Simulation summary

amorphous InGaZnO4 (cooled at 3 K/ps), Zn atom (bonded to 5 O; 3.01 Å from the defect) at interstitial H (charge -1; as H on metal; nearest metals Zn at 1.8 Å, In at 2.0 Å, In at 2.4 Å, Ga at 2.7 Å and Ga at 2.7 Å) by HSE06 on r2SCAN geometries (remark: such values missed their lab check; a learned potential made the glass; usually not the lowest form at this charge) → nuclear quadrupole coupling constant C_Q of ⁶⁷Zn -13.9 MHz